OFR2 run on Ti3W3CN5 (P3m1) (remark: doubtful: it includes the strain energy of another functional's geometry) finished: E_f = -0.93 eV per atom
rev-vdW-DF2 run on Sn2S2SeTe (Cm) finished: E_f = -0.31 eV per atom